ordered InP0.4As0.6 (space group I-4m2) by r²SCAN → me* 0.03 m₀
Al4In2Te5Se (space group Cm) by DFT-LDA → me* 0.26 m₀
ordered Li2ZnSi0.5Ge0.5S4 (space group C2) by GGA-PBEsol (remark: doubtful) → me* 0.59 m₀
Mg2SbAsSe6 (space group R3) by r2SCAN+D3(BJ) → me* 0.53 m₀
HgCu2SiSSe3 (space group Cm) by MS-PBEl → me* 0.08 m₀
ordered Mg0.5Cd0.25Hg0.25Te0.5Se0.5 (space group P1) by GGA-PBEsol → me* 0.11 m₀
ScAl3As4S16 (space group I-4) by GGA-PBEsol → me* 0.63 m₀
AlTlFr2F6 (space group Fm-3m) by r²SCAN → me* 1.08 m₀
Mg2Cd2S3Se (space group Cm) by GGA-PBEsol → me* 0.18 m₀
ThSe2Cl2 (space group C2/m), sheet, 3 layers by r2SCAN+rVV10 → me* 1.41 m₀
CaPbGeO4 (space group Fdd2) by optB86b-vdW → me* 1.03 m₀
Ga5InTe4S2 (space group Cm), nanosheet, 3 layers by rVV10 → me* 0.32 m₀